crystal  space group  system  functional  remark  result
4H-SiC  P63mc  Be on Si's site next to interstitial F, 4H polytype, charge 0, spin 1/2, on the hexagonal site of Si, about Cs symmetry, nucleus: C with 3 Si at 1.84 to 1.85 Å, with the most spin  PBEsol on HSE06 geometries  -  carbon-13 contact hyperfine coupling 52.9 MHz; axial component b of the carbon-13 hyperfine tensor (A∥ = a + 2b) 51.5 MHz; Voronoi spin population of the atom 0.550 electrons
tetragonal SrTiO3  I4/mcm  Mn on Ti's site, charge 0, spin 3/2, about C1 symmetry, nucleus: O with 1 Mn at 1.88 Å, 1 Ti at 2.04 Å and 3 Sr at 2.65 to 2.78 Å, 1.88 Å from the atom with the most spin  PBEsol on HSE06 geometries  some of the distortion may be the host's own; its structure isn't quite that of the measured centre  ¹⁷O isotropic hyperfine coupling constant 0.03 MHz; A_dip(¹⁷O) (A∥ = A_iso + 2A_dip) 3.36 MHz; eQV_zz/h at the ¹⁷O nucleus -4.15 MHz; Voronoi spin population of the atom 0.062 electrons